the gas-phase dissociative ionization e⁻ + SiMeCl3 → SiCl3⁺ + CH3 + 2 e⁻ was studied in ωB97M-V//ωB97X-D3(BJ) (remark: not checked against measurements), where its thermochemical threshold at 0 K equals 11.83 eV.

the gas-phase dissociative electron attachment e⁻ + SiCl2Br → SiClBr⁻ + Cl was studied in r2SCAN-D4//ωB97X-D3(BJ) (remark: not checked against measurements), where its thermochemical threshold at 0 K equals 1.67 eV.

Within r2SCAN-D4//ωB97X-D3(BJ), the gas-phase dissociative electron attachment e⁻ + RuCpCl(CO) → RuCl(CO)⁻ + Cp (remark: not checked against measurements) is found to have a thermochemical threshold at 0 K of 1.44 eV.

the gas-phase dissociative ionization e⁻ + HNsBu2 → NsBu2 + H⁺ + 2 e⁻ (parent molecule: di-sec-butylamine) was studied in r2SCAN-D4//ωB97X-D3(BJ), where its thermochemical threshold at 0 K equals 17.26 eV.